[LAK on r2SCAN geometries] amorphous mixed oxide of indium, gallium and zinc in the atomic proportions 2:1:2, H atom (neighbours Ga at 1.59 Å (which has 3 O), Zn at 1.76 Å (3 O); nearest O at 2.61 and 2.67 Å) at an O vacancy with one H 3.3 Å away (charge 0; as H on metal; the missing O was bonded to 1 In, 1 Ga and 1 Zn; the metals nearest to the vacant site are In at 1.7 Å, Zn at 2.1 Å, In at 2.2 Å, Ga at 3.4 Å and In at 3.5 Å) (remark: a learned potential made the glass; this form is never the stable one in HSE06): net s spin on the atom (in its PAW sphere) = 0.000 electrons
[r2SCAN] InGaZnO₄ in the amorphous state, In atom (neighbours O at 2.09, 2.15, 2.17, 2.17 and 2.20 Å; nearest metal Ga at 2.93 Å; 2.76 Å from the defect) at an O vacancy with one H 2.5 Å away (charge 0; as H on metal; the missing O was bonded to 2 In and 2 Zn; the metals nearest to the vacant site are In at 2.3 Å, Zn at 2.4 Å, Zn at 2.4 Å, In at 2.8 Å and Zn at 2.9 Å) (remark: a learned potential made the glass; it may ionize in a larger cell; this form is never the stable one in HSE06): net s spin on the atom (in its PAW sphere) = 0.007 electrons, net p spin on the atom (in its PAW sphere) = 0.002 electrons, net d spin on the atom (in its PAW sphere) = 0.000 electrons